Simulation summary

Compound & System & Method & Remark & Fermi level, counted upwards from the conduction band minimum, at which the ion takes two electrons and parts into a neutral O vacancy and a distant ion (charge +1) [eV] \\
\hline
substitutional F at the O site in low-density amorphous InGaZnO4 (ρ = 4.75 g/cm³) & original O-site coordination: 1 Ga + 2 Zn at 1.80, 1.91 and 2.10 Å, respectively & DD-PBE0 & a learned potential made the glass; not checked against measurements; one site in one model & -0.49 \\